crystal	symmetry	system	functional	remark	result
zircon-type hafnium silicate	-	Au_i defect	r²SCAN	-	nearest-neighbour Au–O distance, charge state +3 1.96 angstrom; nearest-neighbour Au–O distance, charge state +2 2.02 angstrom; nearest-neighbour Au–O distance, charge state +1 2.03 angstrom; nearest-neighbour Au–Si distance, charge state -1 2.25 angstrom
rhombohedral barium titanate	-	Au_Ba defect	DD-RSH-CAM	-	nearest-neighbour Au–O distance, charge state -1 2.62 angstrom; Au displacement from the ideal lattice site, charge state -1 0.28 angstrom
MgZnO2	Pmc21	Au on Zn's site, an ordered alloy	r²SCAN	this charge state isn't settled	nearest-neighbour Au–O distance, charge state +1 2.09 angstrom; Au displacement from the ideal lattice site, charge state +1 0.31 angstrom
trigonal lithium niobate	-	Au_Nb defect	HSE06	this charge state isn't settled	nearest-neighbour Au–O distance, charge state +1 1.96 angstrom; Au displacement from the ideal lattice site, charge state +1 0.22 angstrom; nearest-neighbour Au–O distance, charge state 0 1.97 angstrom; Au displacement from the ideal lattice site, charge state 0 0.17 angstrom; nearest-neighbour Au–O distance, charge state -2 1.98 angstrom; Au displacement from the ideal lattice site, charge state -2 0.14 angstrom
cubic scandium oxide	-	Au_i defect	HSE06	-	nearest-neighbour Au–O distance, charge state +5 1.98 angstrom; nearest-neighbour Au–O distance, charge state +4 1.99 angstrom; nearest-neighbour Au–O distance, charge state +3 1.99 angstrom; nearest-neighbour Au–O distance, charge state +2 2.01 angstrom; nearest-neighbour Au–O distance, charge state +1 1.99 angstrom; nearest-neighbour Au–O distance, charge state -1 2.27 angstrom
macedonite (lead titanate)	-	Au_i defect	DD-RSH-CAM	this charge state isn't settled	nearest-neighbour Au–O distance, charge state +3 1.96 angstrom; nearest-neighbour Au–O distance, charge state +1 2.09 angstrom